Computed values

We ran SevenNet-l3i5 (machine-learned potential) on Bi₂SOTe [I4̄m2] and found that its E_mix (ref. Bi₂O₂Te and Bi₂S₂Te, both I4/mmm) is 165.8 meV per atom.